DFT results

Task: estimate the the study of adsorption in HSE06+D4 (starting from r2SCAN's structures) result for the (100) surface of KNbO3 in Amm2.
Answer: OH adsorption energy (HSE06+D4) 1.334 eV

Q: What does derived from r2SCAN, and from the RPA on the lowest face (on RPBE's orbitals, with r2SCAN's relaxation) give for tetragonal Ba2HfO4 (barium hafnium oxide) in No. 139?
A: The Griffith fracture toughness KIc from the RPA surface energy is 0.462 MPa √m.

Task: estimate the r2SCAN+U+rVV10 result for the (0001) face of rhombohedral CuMnCl3 (copper manganese chloride) in No. 148.
Answer: ionisation potential from a semi-local functional 5.90 eV and electron affinity at the semilocal level 3.12 eV

Task: estimate the r2SCAN+rVV10 result for Y5AsTe4 in R-3m.
Answer: magnetic moment per atom 0.00 μ_B/atom

Q: What does r2SCAN give for rhombohedral intermetallic MgCu5 in No. 155?
A: The modulus of rigidity is 38 GPa and the E-modulus is 104 GPa.

Q: What does r2SCAN+rVV10 give for monoclinic AuBr3 (gold bromide) in No. 14?
A: The ΔEf is -0.17 eV atom⁻¹.

Task: estimate the RPBE result for cubic Pd7Ge (palladium germanide) in No. 225 (remark: on (111)).
Answer: electrochemical double layer capacitance per unit area at the RPBE level 15.3 μF/cm² and zero-charge potential calculated with the RPBE functional 0.21 V

Q: What does r2SCAN give for a neutral vacant magnesium site in chalcopyrite MgSnAs2 in No. 122 (Mg-rich)?
A: The E_form is 3.84 eV.

Task: estimate the an estimate of Ce³⁺'s light (r2SCAN+U ΔSCF and a learned potential's force constants, scaled to measurement) result for rhombohedral La3YO6 (lanthanum yttrium oxide) in No. 148.
Answer: estimated Ce³⁺ 5d–4f photoluminescence (PL) energy 2.83 eV

Q: What does r2SCAN+rVV10, against HSE06's band edges give for a beryllium atom occupying a silicon lattice site in monoclinic SiSeS in No. 14?
A: The position of the defect's donor level below E_CBM is 3.28 eV, the acceptor CTL w.r.t. VBM is 1.60 eV and the deepest defect transition level, from the nearer of the VBM and CBM is 1.78 eV.

Q: What does r2SCAN+rVV10 give for orthorhombic Rb2Ag2SnSe4 (rubidium silver tin selenide) in No. 21?
A: The ΔEf is -0.70 eV atom⁻¹.

Task: estimate the r2SCAN result for cubic Ga3TeS3 in No. 217.
Answer: V/N 20.4 Å³/atom